First-principles data

crystal; case; method; remark; valence band offset (GaS's edge minus the polar layer's) [eV]; valence band edge of GaS relative to the vacuum below the polar layer [eV]; conduction band offset (GaS's edge minus the polar layer's) [eV]; conduction band edge of GaS relative to the vacuum below the polar layer [eV]
bilayer heterojunction with a GaS top layer and a polar CuGaP2Se6 bottom layer; (√3×√3)R30° on (1×1), polar layer strained to fit, with GaS on its Cu-bearing face and its dipole pointing toward that face; HSE06 on r2SCAN+rVV10 geometries; not checked against measurements; -0.857; -7.029; 0.285; -3.902